Calculated properties

Within HSE06 hybrid DFT, a neutral Y-on-Sc antisite in Y3Sc2 [R-3m] (35-atom cell, Y-rich) (remark: doubtful: it includes the strain energy of another functional's geometry) is found to have an E_f of 0.27 eV.
Within GGA-PBEsol, the (110) face of tetragonal Ti₅WCo₄ [P4/mmm, #123] (8.5 Å film) is found to have a vacuum work function of 4.33 eV.
The (110) face of tetragonal RuPt₃ [P4/mmm, #123] (5.8 Å film) was studied in HSE06 hybrid DFT, where its theoretical energy band gap equals 0.00 eV.
monoclinic Ga₂AlAs₃ [C2, #5] was studied in DFT-LDA (remark: without LO-TO splitting), where its ω_max(Γ) equals 366 cm^-1.